Crystal & System & Functional & Remark & C 1s binding energy shift vs. C bound to 3 H and Si in gas-phase DMATMS [eV] \\
\hline
α-cristobalite SiO2(101) with 4.9 single silanols per nm² & C atom (in C3H8Si; bonded to 3 H and Si; one of 2 alike) of the adsorbed product of the step O-SiMe3* + H → O-SiMe2(CH2)* + H2 (earlier: SiMe3(NMe2) binds at O-H and loses NMe2 as HNMe2), coverage 0.61 per nm² & PBEsol ΔSCF on r2SCAN+rVV10 geometries & not checked against measurements; the product may have lower forms & 0.02 \\